Computed values

Within PBEsol on rescaled r2SCAN geometries, an excess nitrogen atom in a-TaC (one amorphous cell, bottleneck saddle of the minimum-barrier percolation path, C 1.46 Å, Ta 1.93 Å, Ta 1.96 Å, Ta 2.46 Å nearby, zero-point energy excluded) (remark: not checked against measurements; a site's energy may be too low, if the glass itself settled; a most stable site has a host atom moved to another place, and a lower one may have been missed; for H in metallic glasses such barriers are mostly above the measured ones; a learned potential made the glass) is found to have an activation energy of diffusion of 3.82 eV.
an excess hydrogen atom in a-W₃₆Si₁₄N₅₀ (one supercell, rate-limiting saddle of the lowest-barrier percolating path, W at 1.68 Å and N at 1.89 and 2.15 Å nearby, without ZPE) was studied in PBEsol on rescaled r2SCAN geometries (remark: not checked against measurements; a site's energy may be too low, if the glass itself settled; for H in metallic glasses such barriers are mostly above the measured ones; a learned potential made the glass), where its activation energy of diffusion equals 1.96 eV.
Within RPBE on rescaled r2SCAN geometries, an excess oxygen atom in a-TaB₂ (in one cell, at the highest saddle of the easiest endless path, with nearby atoms Ta 1.98, Ta 2.00, Ta 2.04, B 2.07, B 2.10 Å away, without zero-point energy) (remark: not checked against measurements; a saddle's energy may be too low, if the glass itself settled; a most stable site has a host atom moved to another place, and a lower one may have been missed; for H in metallic glasses such barriers are mostly above the measured ones; a learned potential made the glass) is found to have an activation energy of diffusion of 2.58 eV.
an excess oxygen atom in a-W₃₉Si₂₃N₃₈ (single cell, highest saddle of the easiest percolating path, neighbours Si 1.70, Si 1.81, N 2.34 Å, no ZPE) was studied in DFT (r2SCAN) (remark: not checked against measurements; a most stable site has a host atom moved to another place, and a lower one may have been missed; for H in metallic glasses such barriers are mostly above the measured ones; a learned potential made the glass), where its activation energy of diffusion equals 3.07 eV.
Within DFT (r2SCAN), an excess chlorine atom in a-Ta₄N (in a single cell, highest saddle point of the easiest unbounded migration path, Ta neighbours at 2.26, 2.26, 2.40, 2.44 Å, ZPE-uncorrected) (remark: not checked against measurements; a most stable site has a host atom moved to another place, and a lower one may have been missed; for H in metallic glasses such barriers are mostly above the measured ones; a learned potential made the glass) is found to have an activation energy of diffusion of 2.59 eV.
Within RPBE on rescaled r2SCAN geometries, an excess fluorine atom in a-Hf₄₁Si₁₁N₄₈ (zero-point energy omitted, average of the model structures) (remark: not checked against measurements; a most stable site has a host atom moved to another place, and a lower one may have been missed; for H in metallic glasses such barriers are mostly above the measured ones; a learned potential made the glass) is found to have an activation energy of diffusion of 2.56 eV.